Simulation summary

With DFT-PBEsol, we obtain for the (001) surface plane of bcc Fe in No. 229 (12.6 Å thin film) a density of states within about 0.2 eV of the Fermi level of 1.186 states/eV per atom, a spin polarisation near the Fermi level of -2.10 % and a largest spin moment on one atom of 2.868 μB.